Q: What does r²SCAN+rVV10 give for the Wulff shape of tetragonal (P42/nmc) HfO2 (indexed on the primitive cell, with water at a chemical potential of -1.5 eV from a free molecule's energy at 0 K, built from the faces (001), (100), (101), (110), (112)) (remark: not checked against measurements)?
A: The (112) facet area fraction is 25 %.